compound	space group	functional	density of states within about 0.4 eV of the Fermi energy [states/eV per atom]
Ru<sub>5</sub>NiAl<sub>6</sub>	P4/mmm	hybrid DFT (HSE06)	0.478